{"compound": "Si(100)-(2×1), with one H on each dimer atom", "system": "band of the bend of SiH bonded to three Si (4 modes per cell) at the reacting site after the step Si-H* + RuCp2 → Si-Ru(C5H5)* + CpH, 1.2 nm² cell", "method": "PBEsol", "remark": "not checked against measurements; the product may have lower forms", "IIR per cell (E ⊥ surface) [km/mol]": 0.6}
{"compound": "α-cristobalite SiO2(101) with 4.9 single silanols per nm²", "system": "band of the Mo-N stretch of NH2 bonded to Mo (mixed with the wag of NH2 bonded to Mo; one mode per cell) at the reacting site after the step O-MoCl4* + NH3 → O-MoCl3(NH2)* + HCl (earlier: MoCl5 binds at O-H and loses Cl as HCl), 1.6 nm² cell", "method": "PBEsol", "remark": "not checked against measurements; the product may have lower forms", "IIR per cell (E ⊥ surface) [km/mol]": 42}